Calculated properties

| Compound | Space group | System | Theory | Remark | Result |
|---|---|---|---|---|---|
| cubic Sc2O3 | - | N incorporated on the O sublattice (N_O), net spin 2 μB at charge +3 and 1 μB at charge +2 | HSE06 | one charge is never the lowest (negative U); such energies were too low in their lab check | photon energy of vertical emission on electron capture at charge +3, if radiative 3.19 eV; vertical valence-band-to-defect transition energy, initial charge +3 2.52 eV |
| monoclinic ZrO2 | - | C at an interstitial site (C_i), net spin 0 μB at charge +4 and 1 μB at charge +3, in a metastable form at charge +4 | DD-r2SCAN | one charge is never the lowest (negative U); such values missed their lab check | photon energy of vertical emission on electron capture at charge +4, if radiative 1.00 eV; E_abs for electron photoemission to the conduction band from q = +3 (vertical) 5.21 eV |
| β-Si3N4 | - | pair made of a N-site vacancy and Al incorporated on the Si sublattice (V_N–Al_Si), on the N site with 3 Si neighbours at a mean 1.73 Å, net spin 0 μB at charge +2 and 1 μB at charge +1 | r2SCAN | a lower electronic state was found; one charge is never the lowest (negative U); such energies were too low in their lab check | photon energy of vertical emission on electron capture at charge +2, if radiative 2.13 eV; vertical valence-band-to-defect transition energy, initial charge +2 2.85 eV |
| 4H-SiC | - | pair made of a Si-site vacancy and antisite C on the Si sublattice (V_Si–C_Si), on the hexagonal site of Si and the quasi-cubic site of Si, net spin 2 μB at charge 0 and 3 μB at charge -1, in a metastable form at charge 0 | DD-r2SCAN | may be a broken-symmetry spin state; the spin is unsure; such values missed their lab check | photon energy of vertical emission on electron capture at charge 0, if radiative 1.75 eV; E_abs for electron photoemission to the conduction band from q = -1 (vertical) 2.24 eV; vertical luminescence energy for valence-band hole capture, initial defect charge -1 1.27 eV; vertical valence-band-to-defect transition energy, initial charge 0 1.75 eV |
| low quartz (SiO2) | - | pair made of K at an interstitial site and C incorporated on the O sublattice (K_i–C_O), net spin 2 μB at charge +1 and 1 μB at charge 0, in a metastable form at charge +1 | DD-r2SCAN | such values missed their lab check | photon energy of vertical emission on electron capture at charge +1, if radiative 5.06 eV; E_abs for electron photoemission to the conduction band from q = 0 (vertical) 9.09 eV; vertical luminescence energy for valence-band hole capture, initial defect charge 0 1.49 eV; vertical valence-band-to-defect transition energy, initial charge +1 5.52 eV |
| zinc-blende SiGe | F-43m | Cu on Si's site, an ordered alloy, net spin 1 μB at charge 0 and 0 μB at charge -1 | HSE06 | the spin is unsure; a lower electronic state was found; such energies were too low in their lab check | photon energy of vertical emission on electron capture at charge 0, if radiative 0.58 eV; vertical valence-band-to-defect transition energy, initial charge 0 0.51 eV |
| cubic Y2O3 | Ia-3 | Al on Y's site, on the Y site with 6 O neighbours at a mean 2.28 Å, net spin 1 μB at charge +1 and 0 μB at charge 0 | HISS | the host also self-traps holes; such values missed their lab check | vertical luminescence energy for valence-band hole capture, initial defect charge 0 0.08 eV; vertical valence-band-to-defect transition energy, initial charge +1 2.83 eV |
| m-HfO2 | - | pair made of H at an interstitial site and a Hf-site vacancy (H_i–V_Hf), net spin 1 μB at charge -2 and 0 μB at charge -3 | HSE06 | one charge is never the lowest (negative U); the host also self-traps holes; such energies were too low in their lab check | vertical luminescence energy for valence-band hole capture, initial defect charge -3 0.38 eV; vertical valence-band-to-defect transition energy, initial charge -2 3.29 eV |
| bixbyite In2O3 | Ia-3 | Ga on In's site next to a vacancy of In, on the In site with 6 O neighbours at a mean 2.18 Å and the In site with 6 O neighbours at a mean 2.19 Å, net spin 1 μB at charge -2 and 0 μB at charge -3, in a metastable form at charge -2 | r2SCAN | one charge is never the lowest (negative U); the host also self-traps holes; such energies were too low in their lab check | vertical luminescence energy for valence-band hole capture, initial defect charge -3 0.75 eV |
| hafnium zirconium oxide (HfZrO4) | #7 | La incorporated on the Hf sublattice (La_Hf), net spin 2 μB at charge +1 and 1 μB at charge 0 | r2SCAN | the same atoms are lower as another defect; such energies were too low in their lab check | photon energy of vertical emission on electron capture at charge +1, if radiative 3.54 eV |
| A-type La2O3 | - | Co incorporated on the La sublattice (Co_La), net spin 3 μB at charge -1 and 2 μB at charge -2, in a metastable form at charge -2 | HSE06 | it has rearranged away from the named sites; the host also self-traps holes; such energies were too low in their lab check | vertical luminescence energy for valence-band hole capture, initial defect charge -2 2.54 eV |
| indium gallium zinc oxide (InGaZnO4) | #10 | pair made of a Ga-site vacancy and antisite Zn on the Ga sublattice (V_Ga–Zn_Ga), with its cations ordered, net spin 0 μB at charge -2 and 1 μB at charge -3, in a metastable form at charge -2 | HISS | one charge is never the lowest (negative U); may be a broken-symmetry spin state; a lower electronic state was found; the pair isn't bound at some charges; such values missed their lab check | photon energy of vertical emission on electron capture at charge -2, if radiative 0.50 eV; E_abs for electron photoemission to the conduction band from q = -3 (vertical) 3.15 eV; vertical luminescence energy for valence-band hole capture, initial defect charge -3 0.89 eV; vertical valence-band-to-defect transition energy, initial charge -2 3.54 eV |
| wurtzite AlN | P63mc | Ga on Al's site next to a vacancy of N, net spin 0 μB at charge +3 and 1 μB at charge +2 | HSE06 | such energies were too low in their lab check | photon energy of vertical emission on electron capture at charge +3, if radiative 3.56 eV; vertical valence-band-to-defect transition energy, initial charge +3 2.03 eV |
| rutile TiO2 | P42/mnm | Cu on Ti's site, net spin 1 μB at charge -2 and 0 μB at charge -3 | DD-r2SCAN | a lower electronic state was found; depends on the cell's size; the host also self-traps holes; such values missed their lab check | vertical luminescence energy for valence-band hole capture, initial defect charge -3 2.19 eV |
| gallium arsenide (GaAs) | - | pair made of an As-site vacancy and Be incorporated on the Ga sublattice (V_As–Be_Ga), net spin 0 μB at charge +2 and 1 μB at charge +1 | r2SCAN | one charge is never the lowest (negative U); such energies were too low in their lab check | photon energy of vertical emission on electron capture at charge +2, if radiative 0.37 eV; vertical valence-band-to-defect transition energy, initial charge +2 0.58 eV |
| gallium nitride (GaN) | - | pair made of a Ga self-interstitial and P incorporated on the N sublattice (Ga_i–P_N), net spin 1 μB at charge +2 and 0 μB at charge +1 | DD-r2SCAN | one charge is never the lowest (negative U); such values missed their lab check | photon energy of vertical emission on electron capture at charge +2, if radiative 0.72 eV; E_abs for electron photoemission to the conduction band from q = +1 (vertical) 2.48 eV; vertical luminescence energy for valence-band hole capture, initial defect charge +1 1.21 eV; vertical valence-band-to-defect transition energy, initial charge +2 2.98 eV |
| beta-Ga2O3 | - | pair made of a Ga-site vacancy and Hf incorporated on the Ga sublattice (V_Ga–Hf_Ga), on the Ga site with 4 O neighbours at a mean 1.84 Å and the Ga site with 4 O neighbours at a mean 1.84 Å, net spin 2 μB at charge +2 and 1 μB at charge +1 | DD-r2SCAN | one charge is never the lowest (negative U); the pair isn't bound at some charges; the host also self-traps holes; such values missed their lab check | vertical luminescence energy for valence-band hole capture, initial defect charge +1 0.36 eV; vertical valence-band-to-defect transition energy, initial charge +2 4.67 eV |
| Si | - | pair made of a Si self-interstitial and substitutional As (Si_i–As_Si), net spin 0 μB at charge +1 and 1 μB at charge 0 | DD-r2SCAN | it has rearranged away from the named sites; such values missed their lab check | photon energy of vertical emission on electron capture at charge +1, if radiative 0.52 eV; E_abs for electron photoemission to the conduction band from q = 0 (vertical) 1.12 eV; vertical valence-band-to-defect transition energy, initial charge +1 0.63 eV |
| Ge | - | substitutional Pd (Pd_Ge), net spin 0 μB at charge 0 and 1 μB at charge -1 | DD-r2SCAN | the spin is unsure; such values missed their lab check | photon energy of vertical emission on electron capture at charge 0, if radiative 0.20 eV; E_abs for electron photoemission to the conduction band from q = -1 (vertical) 0.42 eV; vertical luminescence energy for valence-band hole capture, initial defect charge -1 0.28 eV; vertical valence-band-to-defect transition energy, initial charge 0 0.50 eV |
| diamond (C) | - | pair made of substitutional O and substitutional Be (O_C–Be_C), net spin 1 μB at charge +1 and 0 μB at charge 0 | r2SCAN | such energies were too low in their lab check | photon energy of vertical emission on electron capture at charge +1, if radiative 4.02 eV; vertical valence-band-to-defect transition energy, initial charge +1 0.34 eV |
| rhombohedral perovskite AlLaO3 | - | Ti incorporated on the Al sublattice (Ti_Al), net spin 0 μB at charge +1 and 1 μB at charge 0 | DD-r2SCAN | such values missed their lab check | photon energy of vertical emission on electron capture at charge +1, if radiative 0.77 eV; E_abs for electron photoemission to the conduction band from q = 0 (vertical) 2.93 eV; vertical luminescence energy for valence-band hole capture, initial defect charge 0 3.31 eV; vertical valence-band-to-defect transition energy, initial charge +1 5.48 eV |
| BN | #216 | N-site vacancy (V_N), net spin 0 μB at charge +1 and 1 μB at charge 0 | HISS | such values missed their lab check | photon energy of vertical emission on electron capture at charge +1, if radiative 0.69 eV; E_abs for electron photoemission to the conduction band from q = 0 (vertical) 2.57 eV; vertical luminescence energy for valence-band hole capture, initial defect charge 0 4.08 eV; vertical valence-band-to-defect transition energy, initial charge +1 5.97 eV |